Simulation summary

Formula	Symmetry	System	Theory	Remark	Result
an O vacancy in amorphous InGaZnO4	-	64 sampled sites that can trap electrons, Fermi level at the conduction band minimum	HSE06 (relaxed in HSE06)	a learned potential made the glass; not checked against measurements	percentage of sites whose stable charge state is +2 61 %; percentage of sites whose stable charge state is 0 39 %
bare W(110)	-	MoOCl4 adsorbed on a full inhibitor layer of trimethoxy(propyl)silane (bound by Si(nPr)(OMe)3 → SiC5H13O2* + CH2O* + ½ H2; 2.0 per nm²), 1.48 nm² cell	r2SCAN+rVV10	the adsorbed precursor is ionized, so this holds only at about one per cell	shortest distance from the molecule's Cl to an inhibitor's H 2.76 Å; h(Mo) of the precursor above the uppermost heavy atom of the unperturbed layer 0.1 Å; net Bader charge of the adsorbed molecule -0.89 e
LuNiGe	Pnma	r2SCAN structure, axes b < a < c	DFT-r2SCAN	-	average carrier speed at the Fermi level 4.76 ×10⁵ m/s
a-SiOCN containing 11 at.% H (Si40O40N18C10H14 cell)	-	reaction Si-N + H2 → Si-H + H-N of one molecule with one Si-N bond, at one 1.77 Å bond picked as typical, with the attacked Si bonded to 1 O, 2 N and 1 C, and the leaving N to 3 Si at angles of 107° and 122° to the bond, before the molecule comes	r2SCAN+rVV10	the glass is a bond-switching model	QTAIM charge of the attacked Si center 3.03 e; Bader charge q(N) of the leaving atom -2.31 e
Fe(CO)4 → Fe(CO)3 + CO (gas phase)	-	-	r2SCAN-D4//ωB97X-D3(BJ)	not checked against measurements; a ground state's spin is unsure	bond dissociation energy D_0 1.67 eV
Si(100)-(2×1), with one H on each dimer atom	-	etch step (*Si)2(*SiH)Si(CH3) + H2O(g) → (*Si)2Si(CH3)(OH) + *SiH2 (H2O breaking the Si-Si dimer bond), 1.18 nm² cell	HSE06-D3(BJ)//r2SCAN+rVV10 with a ωB97M-V cluster correction	r2SCAN+rVV10 missed its lab check on barriers	reaction barrier measured from the adsorbed initial state 1.60 eV; relative TS energy (separated reactants = 0) 1.43 eV; energy barrier for the reverse reaction 2.23 eV; overall Ea (max. rise from any state to a later state) 1.60 eV
W solute at the Σ11 (113)/[1-10] symmetrical tilt grain boundary of bcc Mo	-	solute concentration at the boundary of 1 atom/0.99 nm²	DFT-PBEsol	the same calculation in r2SCAN missed its lab check	min E_seg vs. substitutional solute in bulk Mo (E_seg < 0: segregation favored) 0.01 eV
dissociative attachment of a free electron to SiH2F2 (gas phase, products SiHF2⁻ and H)	-	-	ωB97M-V//ωB97X-D3(BJ)	not checked against measurements	thermodynamic threshold (T = 0 K) 2.27 eV
system of two uncharged Se atoms in free space	-	state: lowest found, energy reference: free atoms	scalar-relativistic PBE0	not checked against measurements	interaction energy at a separation of 0.6 Å 1049.1 eV; interaction energy at a separation of 0.7 Å 580.4 eV; interaction energy at a separation of 0.8 Å 337.6 eV; interaction energy at a separation of 0.9 Å 207.7 eV; interaction energy at a separation of 1 Å 132.8 eV; interaction energy at a separation of 1.1 Å 86.27 eV
gas-phase reaction cyclo[C(C(CH2)(CH3))CHCHC(CH3)CHCH] → cyclo[C(C(CH2)2)CHCHC(CH3)CHCH] + H	-	-	r2SCAN-D4//PBE0-D3(BJ)	-	ΔH_rxn at 298 K 343.8 kJ mol⁻¹
an O vacancy in amorphous In-Ga oxide (In:Ga = 2:1)	-	mean over sites, Fermi level at the conduction band minimum, against ½O2	DFT-HSE06	a learned potential made the glass; not checked against measurements; some of its traps are shallow in r2SCAN, and may ionise in a larger cell	formation energy at charge 0 3.50 eV
CH3O adsorbed on Hf/N-terminated HfN(100)	-	simulation cell of 1.03 nm² in the surface plane	rev-vdW-DF2	not checked against measurements; the surface itself rearranges; lies above a mixture of thinner and denser layers in rev-vdW-DF2; the program warned about an electronic state	mean formation energy per adsorbate at 10.7 per nm², referenced to CH4(g), H2O(g) and H2(g) -0.40 eV
α-cristobalite SiO2(101) with 4.9 Si-H per nm²	-	etch step (*O)3SiH + HF(g) + NH3(g) → (*O)3SiF + H2(g) + NH3(g) (HF replacing H, with NH3 as the proton's relay), 1.63 nm² cell	HSE06-D3(BJ)//r2SCAN+rVV10 with a ωB97M-V cluster correction	r2SCAN+rVV10 missed its lab check on barriers; a higher saddle may lie on the way; the saddle covers only a later part of the step; the saddle covers only part of the step	activation energy of the reverse reaction starting from the adsorbed products 1.60 eV
amorphous Ga-Zn oxide (Ga:Zn = 1:5)	-	O atom (bonded to 1 Ga and 3 Zn; 2.44 Å from the defect) at an O vacancy holding one H (charge -1; as H on metal; the missing O was bonded to 2 Ga and 1 Zn; nearest metals Ga at 1.7 Å, Zn at 1.8 Å, Ga at 2.5 Å, Zn at 3.1 Å and Zn at 3.3 Å)	DFT-r2SCAN	such values missed their lab check; a learned potential made the glass; metals trap two of the electrons, and in HSE06 such forms are almost never as stable as charge +1; the sign means little, as η is near 1	C_Q(¹⁷O) 3.14 MHz; EFG tensor asymmetry 0.94
reaction dmap* → CH3N(CH3)CH2C(CH3)O* + H* on Ni/Si-terminated NiSi(010) (axes b < a < c)	-	dmap: 1-dimethylamino-2-propoxide	rev-vdW-DF2	this method missed its lab check; the barrier may be too low, as DFT didn't follow the whole path	barrier height from the adsorbed reactant to the transition state 1.04 eV
H⁺ release from aqueous [W(OH)3(H2O)3]⁺ to form dissolved [W(OH)4(H2O)2]	-	-	LC-ωPBE-D3(BJ)/SMD//B3LYP-D4 with no outer waters and a literature proton hydration energy	the same calculation in ωB97M-V/SMD missed its lab check; the method's mean absolute error on like measurements is 4.1 log units	pKa (25 °C) 4.7
HZO (HfZrO4)	Pc	H at an interstitial site (H_i), net spin moment: 0 μB for charge +1, 1 μB for charge 0	DFT-r2SCAN	one charge is never the lowest (negative U); from an extrapolated curve; such values missed their lab check	energy released on relaxing charge state 0 from the equilibrium geometry of charge state +1 to its own 1.02 eV; Huang–Rhys factor on the q = 0 potential energy surface, starting from the q = +1 structure 22
bare TiN(100)	-	reaction MoOCl4 → MoOCl3* + Cl* at a full inhibitor layer of butanethiol (bound by BuSH → C4H9S* + ½ H2; 5.6 per nm²), less one molecule per cell,, 1.78 nm² cell, gas at 10 Pa	transition-state theory on optB88-vdW//r2SCAN+rVV10	not checked against measurements; from a constrained structure, not a true saddle; other bonds change too; the adsorbed precursor is ionized, so this holds only at about one per cell; the inhibitors move aside, over an unknown barrier; the product can fall back, so it assumes a further step that takes 1 s; the reference layer relaxed to a lower form; the top may be a constrained point on the way into the layer; with estimated vibrations	lg(r_net / s⁻¹) per site, competing pathways excluded, T = 250 °C 1.2; lg(r_net / s⁻¹) per site, competing pathways excluded, T = 400 °C -2.2; lg(r_net / s⁻¹) per site, competing pathways excluded, T = 550 °C -4.5
gas-phase reaction GeCl3(OAc) → GeCl3 + OAc	-	-	PBE0-D3(BJ)	-	shortest Ge-O distance to the leaving group in the reactant geometry 1.789 Å; largest Ge-O separation between the centre and the leaving ligand in the reactant 2.784 Å; cumulative Wiberg-Mayer bond order of the leaving ligand to the remaining fragment 0.73; inverse compliance constant of the breaking bond 312 N/m; q_Bader(LG), reactant (LG = leaving group) -0.62 e; De to unrelaxed fragments 373 kJ mol⁻¹
a-HfO2 with a surface OH coverage of 6.7 per nm²	-	reaction [C5H13O2Si]* + Hf(MeCp)2Me(OMe) → Me* + [C5H13O2Si]Hf(MeCp)2(OMe)* (Hf(MeCp)2Me(OMe) = methoxo(methyl)bis(methylcyclopentadienyl)hafnium) at a full inhibitor layer of trimethoxy(propyl)silane (bound by Si(nPr)(OMe)3 + H* → SiC5H13O2* + CH4O; 2.5 per nm²), in-plane cell area 1.19 nm², pressure of the gas 10 Pa	transition-state theory on HSE06-D3(BJ)//r2SCAN+rVV10	not checked against measurements; from a constrained structure, not a true saddle; one patch of a glass that a learned potential made; the final products' energy is unknown; with estimated vibrations	lg(r_net / s⁻¹) per site, competing pathways excluded, T = 150 °C -35.9; lg(r_net / s⁻¹) per site, competing pathways excluded, T = 250 °C -29.8; lg(r_net / s⁻¹) per site, competing pathways excluded, T = 350 °C -25.7
bare Cu(111)	-	one impact of a neutral 25 eV Cl atom, incident along the normal, on a line that passes 0.71 Å from Cu at the top and 1.90 Å from Cu at the top, slab at 0 K, depths below the host's highest atom, negative above it	r2SCAN molecular dynamics	one trajectory, not a mean	distance of the incident particle from the nearest target atom 37 fs into the simulation 1.78 Å; distance of the incident particle from the nearest target atom 48.5 fs into the simulation 2.22 Å; distance of the incident particle from the nearest target atom 70.6 fs into the simulation 2.79 Å; distance of the incident particle from the nearest target atom 94.6 fs into the simulation 3.19 Å; distance of the incident particle from the nearest target atom 107.4 fs into the simulation 3.47 Å; distance of the incident particle from the nearest target atom 134.7 fs into the simulation 4.18 Å
reaction NiCp(NO)* → Ni(Cp)* + NO* on Al/Ni-terminated NiAl(110)	-	-	optB88-vdW//rev-vdW-DF2	this method puts whole depositions too far uphill	reaction energy with each species adsorbed separately 0.06 eV
gaseous B(OH)2	-	name: dihydroxoboron	ωB97M-V//ωB97X-D3(BJ)	not checked against measurements	vertical ionization potential 8.36 eV; adiabatic ionization potential 6.64 eV; electron affinity at the fixed neutral geometry 0.31 eV; EA_ad 0.56 eV; E(neutral) − E(anion) at the anion's equilibrium geometry 0.88 eV
zinc-blende InP	F-43m	P on In's site next to Si on In's site, charge +1, Cs symmetry, local vibrational mode: the 3rd highest of 10 found about its light atoms	PBEsol at r2SCAN's lattice	the defect has a further local mode, which wasn't calculated; further local modes may be missing	harmonic vibrational frequency (64-site supercell, single k-point) 388 cm-1
one Fe atom on a free-standing h-BN sheet, one layer thick, with a 21.8° grain boundary built from 5-7 dislocation cores with B-B bonds	-	at the transition state for crossing the sheet	r2SCAN+rVV10	-	out-of-plane position relative to the sheet center plane 0.33 Å; Bader effective charge of Fe, positive for electron loss 0.59 e; Hirshfeld moment on Fe 2.03 μB; total magnetisation 2 μB; d_min(Fe–N) 1.77 Å; d_min(Fe–B) 1.81 Å
amorphous Ga-Zn-O with Ga:Zn = 1:1	-	Zn atom (bonded to 4 O at 1.91 to 2.08 Å), melt-quench model no. 1, without defects	r2SCAN with semicore states	such values missed their lab check; a learned potential made the glass	⁶⁷Zn C_Q -26.1 MHz
zero-bias MIM junction of FE Hf0.5Zr0.5O2(001) (Pca2_1) with Mo(110) on both sides	-	6 cation planes thick, ordered alloy, bcc Mo strained to fit the film, abrupt single-domain model, polarization counted from cubic fluorite, planes counted from the interface that the polarization points away from	r2SCAN+rVV10	not checked against measurements	average cation charge from Bader analysis in cation layer 1 2.45 e; average cation charge from Bader analysis in cation layer 2 2.67 e; average cation charge from Bader analysis in cation layer 3 2.67 e; average cation charge from Bader analysis in cation layer 4 2.67 e; average cation charge from Bader analysis in cation layer 5 2.66 e; average cation charge from Bader analysis in cation layer 6 2.27 e
4H-silicon carbide	-	As-O pair (As_Si–O_C), most stable configuration of each charge state	DFT-HSE06	not checked against measurements	ε(+2/+1) − E_VBM at ΔV/V = -1.5% (hydrostatic) 0.598 eV; ε(+2/+1) − E_VBM at ΔV/V = +1.5% (hydrostatic) 0.571 eV; thermodynamic transition level ε(+2/+1) relative to the valence band maximum under -2% biaxial strain in the (001) plane 0.532 eV; thermodynamic transition level ε(+2/+1) relative to the valence band maximum under +2% biaxial strain in the (001) plane 0.444 eV; Fermi level above EV at which the stable charge state changes between +2 and +1, for the lowest-energy defect orientation at -1% strain under uniaxial stress along [100] 0.501 eV; Fermi level above EV at which the stable charge state changes between +2 and +1, for the lowest-energy defect orientation at +1% strain under uniaxial stress along [100] 0.526 eV
Si0.5Ge0.5(100), with OH on each dimer's Si and H on its Ge, on alternate sides of the row	-	O atom (in C2H4O2; bonded to H and C; accepting an H bond from O) of reacted acetic acid (inserted into a surface Ge-Si bond), coverage 0.82 per nm²	PBEsol ΔSCF on r2SCAN+rVV10 geometries	one random arrangement of the alloy; other products may be lower	O 1s XPS peak position on a binding-energy scale zeroed at the adsorbate-free surface's vacuum level and calibrated with one measured line 537.58 eV
polar orthorhombic (Pca21) HfO2 with Ba on 6.25% of the cation sites and compensating vacancies on 3.12% of the O sites	-	stress-free, one quasi-random Hf30Ba2O62 cell, single domain, axis 1 the long one and 3 along the polarization as counted from fluorite	DFT-HSE06	not checked against measurements	e33 -1.40 C/m²; e31 -1.94 C/m²; e32 -1.86 C/m²; e15 -0.53 C/m²; e24 0.31 C/m²
gas-phase ion-pair formation e⁻ + Te(SiMe3)Cl → Te(SiMe3)⁺ + Cl⁻ + e⁻	-	-	CCSD(T)//ωB97X-D3(BJ)	not checked against measurements	thermodynamic threshold (T = 0 K) 6.98 eV
aqueous conversion of [In(C2H5O7P2)(OH)(H2O)3]⁻ (octahedral, singlet, ligand bound by 2 phosphoryl O, protonated at alcohol O and phosphoryl O) to [In(C2H5O7P2)(OH)(H2O)2]⁻ (octahedral, singlet, ligand bound by 3 phosphoryl O, protonated at alcohol O and phosphoryl O)	-	balanced by liquid water; ligand, in any protonation state: 1-hydroxyethane-1,1-diphosphonate	ωB97M-V/SMD//B3LYP-D4 with no outer waters	not checked against measurements	ΔG°(25 °C) 17.8 kJ mol⁻¹